First-principles data

KFeUS3 (Cmcm) was studied in r²SCAN, where its elastic constant (C44) equals 2.5 GPa, its elastic constant (C55) equals 28.1 GPa and its elastic constant (C66) equals 20.3 GPa.
Within r2SCAN+U, Sr6AlMo3O14 (C2) is found to have an elastic constant (C44) of 66.2 GPa, an elastic constant (C55) of 101 GPa, an elastic constant (C66) of 68.3 GPa, an elastic constant (C15) of 3.3 GPa, an elastic constant (C25) of -2.7 GPa and an elastic constant (C35) of 10.6 GPa.
VP4O12 (P21) was studied in r2SCAN+U, where its elastic constant (C11) equals 91.2 GPa, its elastic constant (C12) equals 24.3 GPa, its elastic constant (C13) equals 22.4 GPa, its elastic constant (C22) equals 91.1 GPa, its elastic constant (C23) equals 1.9 GPa and its elastic constant (C33) equals 35.7 GPa.
Within r2SCAN+rVV10, C7H13N3O3 (P21) is found to have an elastic constant (C46) of -0.1 GPa.